Simulation summary

K₄NiP₂ [R-3m, #166] was studied in DFT-PBEsol (remark: not the ground state), where its calculated electronic band gap equals 0.18 eV.
VSnPtSe6 [Cm] (spins alternating (010) planes) was studied in HSE12, where its calculated electronic band gap equals 0.00 eV.
Within PBEsol+D3(BJ), Au₂CdSiTe₄ [I-42m, #121] is found to have a calculated electronic band gap of 0.00 eV.
Within evGW@r²SCAN, B-Ta2O5 [C2/c] is found to have a calculated electronic band gap of 5.28 eV. In the lab, Ta2O5 (phase not stated) shows a band gap of 4.2 eV (300 K).